Calculated properties

compound	space group	method	electronic permittivity by r2SCAN
Ga3S4	Pnnm	DFT-r2SCAN	5.68